First-principles data

compound	space group	observed	theory	remark	enthalpy of formation [eV/atom]
CaCO₃	No. 44	CaCO3 (marble (calcite), R-3c): formation enthalpy -1207 kJ/mol (298 K)	DFT (PBEsol)	-	-2.3
Ag₂ZnSiTe₄	No. 121	-	HSE06 hybrid DFT	-	-0.3
Ta₂WV₂C₅	No. 156	-	HSE06 hybrid DFT	doubtful: it includes the strain energy of another functional's geometry	-0.2
Tl₂H₂I₃Br	No. 42	-	PET-OMat-S (machine-learned potential)	-	-0.5